Calculated properties

isolated neutral Xe–Cs diatomic system, most stable electronic state found, E = 0 for the dissociated atoms | scalar-relativistic Hartree-Fock (remark: not checked against measurements) | potential energy of interaction with the atoms 1.4 Å apart 100.2 eV | potential energy of interaction with the atoms 1.5 Å apart 75.20 eV | potential energy of interaction with the atoms 1.6 Å apart 57.36 eV | potential energy of interaction with the atoms 1.8 Å apart 33.37 eV | potential energy of interaction with the atoms 2 Å apart 19.26 eV | potential energy of interaction with the atoms 2.2 Å apart 11.20 eV